First-principles data

When Ge replacing Si in A15 W3Si (12.5% Ge doping) is calculated with HSE06, the density of states within about 0.4 eV of the Fermi level is 0.354 states/eV per atom. When CaNbPd6 (P4/mmm) is calculated with r2SCAN+SOC (remark: doubtful), the density of states within about 0.4 eV of the Fermi level is 0.394 states/eV per atom. When Re replacing Ge in L12 Fe3Ge (sublattice concentration 1/8) is calculated with BEEF-vdW (remark: doubtful), the density of states within about 0.4 eV of the Fermi level is 0.894 states/eV per atom, the spin polarisation near the Fermi level is -33.30 %, the net spin moment of the cell is 50.46 μB and the largest spin moment on one atom is 2.286 μB. We ran HISS on Ti replacing In in PdIn (Pm-3m) (6.25% Ti doping) and found that its density of states within about 0.4 eV of the Fermi level is 0.333 states/eV per atom. We ran r²SCAN on Lu replacing Sc in scandium disilicide (C2/c) (sublattice concentration 1/16) and found that its density of states within about 0.4 eV of the Fermi level is 0.379 states/eV per atom. When Ta2Nb2Cr3 (P3m1) is calculated with SCAN, the density of states within about 0.4 eV of the Fermi level is 0.877 states/eV per atom. When Sr2CaPd3Sb4 (P-4m2) is calculated with LDA, the density of states within about 0.4 eV of the Fermi level is 0.434 states/eV per atom. When a neutral Ta-site vacancy (next to 6 Ru and 8 Ta) in Ta2Ru (Cmcm) (36 atoms/cell) is calculated with MVS, the density of states within about 0.4 eV of the Fermi level is 0.566 states/eV per atom. We ran r2SCAN+rVV10 on W substituting for Cr in CrFeIr2 (Pmm2) (1 in 8) and found that its density of states within about 0.4 eV of the Fermi level is 1.068 states/eV per atom, its spin polarisation near the Fermi level is 17.05 %, its net spin moment of the cell is 41.08 μB and its largest spin moment on one atom is 3.136 μB. When a neutral Ce-on-Al antisite in CeIrAlH2 (P63/mmc) (30 atoms/cell) is calculated with PBEsol, the density of states within about 0.4 eV of the Fermi level is 1.656 states/eV per atom and the largest spin moment on one atom is 0.000 μB. When Zr5SnGe2 (Fmmm) is calculated with HSE12s, the density of states within about 0.4 eV of the Fermi level is 0.782 states/eV per atom. We ran MS1 on Zr2GaSe4 (P2/m) and found that its density of states within about 0.4 eV of the Fermi level is 0.326 states/eV per atom. We ran PBEsol on a neutral Ga vacancy in Ba4SrGaAl5 (P-6m2) (44-atom cell) and found that its density of states within about 0.4 eV of the Fermi level is 0.630 states/eV per atom. We ran HSE06 on Sr4Au4BiSb (P4/m) and found that its density of states within about 0.4 eV of the Fermi level is 0.414 states/eV per atom. When a neutral Ta-on-Mo antisite in TaNb6MoC4 (P3m1) (48 atoms/cell) is calculated with SG4, the density of states within about 0.4 eV of the Fermi level is 0.454 states/eV per atom. When a neutral H interstitial in ordered CaCuAs0.5Sb0.5 (P-6m2) (24 atoms/cell) is calculated with r2SCAN+SOC (remark: doubtful: the average over energy may be far from the value at the Fermi level itself, and can even change the other way), the density of states within about 0.4 eV of the Fermi level is 0.139 states/eV per atom. When Bi replacing Cu in Pt7Cu (Fm-3m) (sublattice concentration 1/4) is calculated with MS1, the density of states within about 0.4 eV of the Fermi level is 1.087 states/eV per atom. When Os replacing Fe (site 1 of 5) in Fe11Si (C2/m) (sublattice concentration 1/33) is calculated with optPBE-vdW, the density of states within about 0.4 eV of the Fermi level is 0.968 states/eV per atom, the spin polarisation near the Fermi level is 9.53 %, the net spin moment of the cell is 69.93 μB and the largest spin moment on one atom is 2.368 μB. When CuGaAl (P4/nmm) is calculated with r²SCAN, the density of states within about 0.4 eV of the Fermi level is 0.265 states/eV per atom. We ran LDA on ordered TaWS2.5Se1.5 (P3m1) and found that its density of states within about 0.4 eV of the Fermi level is 0.347 states/eV per atom. When La replacing U in UOs2 (P63/mmc) (25% La doping) is calculated with PBEsol, the density of states within about 0.4 eV of the Fermi level is 1.661 states/eV per atom, the spin polarisation near the Fermi level is 7.00 %, the net spin moment of the cell is 0.531 μB and the largest spin moment on one atom is 0.494 μB. When Cd replacing Ag (5-fold site) in BaAg3Sn (I4mm) (sublattice concentration 1/15) is calculated with rev-vdW-DF2 (remark: doubtful: the average over energy may be far from the value at the Fermi level itself, and can even change the other way), the density of states within about 0.4 eV of the Fermi level is 0.435 states/eV per atom. We ran HSE06 on B replacing N (site 1 of 5) in ordered Hf0.75Ti0.25N (C2/m) (sublattice concentration 1/24) and found that its density of states within about 0.4 eV of the Fermi level is 0.282 states/eV per atom. We ran WC on LaFe2PN (Cmcm) and found that its density of states within about 0.4 eV of the Fermi level is 0.781 states/eV per atom. We ran r2SCAN+rVV10 on Pt replacing Fe in L21 Co2FeSi (25% Pt doping) and found that its density of states within about 0.4 eV of the Fermi level is 0.426 states/eV per atom, its spin polarisation near the Fermi level is -23.54 %, its net spin moment of the cell is 20.77 μB and its largest spin moment on one atom is 3.090 μB. When HfMoSi (Pnma) is calculated with LDA, the density of states within about 0.4 eV of the Fermi level is 0.462 states/eV per atom. When As replacing Cu in NiAs-type SnCu (25% As doping) is calculated with r2SCAN+D3(BJ), the density of states within about 0.4 eV of the Fermi level is 0.382 states/eV per atom. When a neutral Pt-on-Ru antisite (site 2 of 2) in Ru4Pt3 (I4/mmm) (35 atoms/cell) is calculated with r²SCAN, the density of states within about 0.4 eV of the Fermi level is 0.878 states/eV per atom. When ordered BaTeSe0.5S1.5 (Amm2) is calculated with r²SCAN, the density of states within about 0.4 eV of the Fermi level is 0.177 states/eV per atom and the energy of mixing from BaTeSe2 and BaTeS2 in the P4mm structure is 6.163 meV/atom. When VZnPt7 (Imm2) is calculated with PBEsol, the density of states within about 0.4 eV of the Fermi level is 0.754 states/eV per atom and the energy of mixing from VZn8 and VPt8 in the I4/mmm structure is -107.2 meV/atom. We ran r2SCAN+SOC on Ag2Cu2Al (P3m1) and found that its density of states within about 0.4 eV of the Fermi level is 0.261 states/eV per atom. When Be12Fe (I4/mmm) is calculated with PBEsol, the density of states within about 0.4 eV of the Fermi level is 0.214 states/eV per atom.